Computed values

compound  symmetry  functional  result
SrIrGe3  Fmm2  PET-MAD-S 1.6 (machine-learned potential)  volume 20.3 Å³ per atom
NiC2N2Se2  C2/m  PBEsol+SOC  magnetic moment 0.28 μB per atom